A (010) slab of C54 titanium digermanide (thickness t = 6.4 Å) was studied in LDA (remark: doubtful: it includes the strain energy of another functional's geometry), where its specific surface energy equals 1.53 J/m2.

A (100) slab of ZrCo2Si2 (I4/mmm, tetragonal) (thickness t = 7.4 Å) was studied in r2SCAN (remark: doubtful: it includes the strain energy of another functional's geometry), where its specific surface energy equals 2.83 J/m2.

Within r2SCAN, the (101) surface of L10 PdZn (P4/mmm) (17.7 Å film) (remark: doubtful: it includes the strain energy of another functional's geometry) is found to have a specific surface energy of 1.37 J/m2.

Within BLYP, a (100) slab of B27 titanium monosilicide (thickness t = 9.7 Å) is found to have a specific surface energy of 1.83 J/m2.

Within PBEsol+D3, a (11-20) slab of Al2InP2As (P3m1, trigonal) (thickness t = 10.0 Å) (remark: doubtful: it includes the strain energy of another functional's geometry) is found to have a specific surface energy of 0.94 J/m2.

A (001) slab of MoPt2-type Pt2V (Immm, orthorhombic) (thickness t = 16.9 Å) was studied in PET-OMAD-S (machine-learned potential), where its specific surface energy equals 2.34 J/m2.

Within SevenNet-0 (machine-learned potential), a (100) slab of Ti2LaKO6 (I-42m, tetragonal) (thickness t = 11.1 Å) is found to have a specific surface energy of 0.72 J/m2.

A (11-20) slab of GaInNAs (P3m1, trigonal) (thickness t = 7.4 Å) was studied in RPBE+D3 (remark: doubtful: it includes the strain energy of another functional's geometry), where its specific surface energy equals 0.10 J/m2.

Within MACE-MPA-0 (machine-learned potential), the (001) surface of monoclinic Cr3Se4 (C2/m) (11.4 Å film) is found to have a specific surface energy of 0.96 J/m2.

A (010) slab of cadmium monoantimonide (Pbca, orthorhombic) (thickness t = 4.1 Å) was studied in r2SCAN (remark: doubtful: it includes the strain energy of another functional's geometry), where its specific surface energy equals 0.32 J/m2.

The (100) surface of CaMnSi (P4/nmm) (3.9 Å film) was studied in LDA (remark: doubtful: it includes the strain energy of another functional's geometry), where its specific surface energy equals 1.42 J/m2.

A (010) slab of W3Nb2 (Fmmm, orthorhombic) (thickness t = 4.5 Å) was studied in PBEsol, where its specific surface energy equals 3.07 J/m2.